We ran HSE06 on r2SCAN+rVV10 geometries on a free-standing ZrO2 slab (parent phase: polar orthorhombic Pca21, orientation: (001), cation layers: 6) (27 Å² surface cell with NH occupying 1 of the O sites on each side, polar along [001], faces identified by polarization as cut) (remark: not checked against measurements; the film left that phase as it relaxed, and what it became depends on the search) and found that its slab excess energy over the bulk crystal and isolated NH3 and H2O at 0 K, divided by the combined area of both faces is 1.941 J/m2 and its energy with respect to the bulk monoclinic (P21/c) phase and isolated NH3 and H2O molecules at 0 K is 601.6 meV per cation.